DFT results

YTiAl₄ in F-43m, #216 by PBEsol+DMFT => largest long-lived d-shell local moment in the paramagnetic state 0.290 μB, largest unscreened (instantaneous) d-shell local moment 1.680 μB, QP mass enhancement 1.195
Na₂InNbO₄ in I-42m, #121 by RPA@r²SCAN => formation energy from the elements -2.06 eV atom⁻¹
ScV2N in Cmmm by hybrid DFT (HSE06) => formation energy from the elements -0.82 eV atom⁻¹
Mo2RuCu in Fm-3m by DFT (r2SCAN) => ρ 10.35 g/cm^3, mean nearest-neighbor separation 2.649 Å, unit-cell parameter a 6.117 Å, average Mo-site bond length (8 nearest neighbors) 2.649 Å
WSiGe in P3₂12, #153, lattice fixed to that of TaSiGe by hybrid DFT (HSE06) (remark: without LO-TO splitting) => highest optical phonon frequency at Γ 357 cm-1
Ag₃BiSe₄ in C2/m, #12 by OFR2 => near-Fermi-level density of states (DOS, window half-width ≈ 0.2 eV) 0.396 states/eV per atom
AlB₂N₃ in Cmc2₁, #36 by DFT (PBEsol) => lowest Γ-point phonon frequency excluding acoustic modes (imaginary reported as negative) 208.9 cm-1, mean κ_lat (T = 300 K) 118.5 W m⁻¹ K⁻¹, isotopically pure lattice thermal conductivity κ_pure at 300 K, averaged over x, y and z 124.2 W m⁻¹ K⁻¹
Si in C2/m, #12 by DFT (r2SCAN) => calculated electronic band gap 0.43 eV; vs experiment: Si (phase not stated): band gap 1.12 eV (indirect, intrinsic)
PbCdSn2Se4 in C2/m, +3% biaxial strain in the (010) plane by DFT (PBEsol) (remark: without LO-TO splitting) => highest optical phonon frequency at Γ 148 cm-1
CsRb2Br3 in P-3m1 by DFT (PBEsol) => calculated minimum direct band gap 4.233 eV
Zr3Sn in Pm-3m by DFT (r2SCAN) => unit-cell parameter a 4.468 Å, ρ 7.304 g/cm^3, mean nearest-neighbor separation 3.159 Å
SiS2 in Pna21 by BLYP => calculated minimum direct band gap 3.165 eV